* GaAs (100) surface (space group P42/mnm, No. 136), slab thickness = 6.9 Å: HSEsol EA 4.09 eV; vs measured: GaAs (F-43m): electron affinity 4 eV (single crystal, (100) face, photoemission yield spectroscopy)
* Zn4CuHf5 (101) surface (space group P4/mmm, No. 123), slab thickness = 9.5 Å: HSE06 work function 4.01 eV